First-principles data

compound, symmetry, functional, formation energy from the elements [eV/atom]
Ag2CdSiSe2S2, Pc, PET-OMat-S (machine-learned potential), -0.4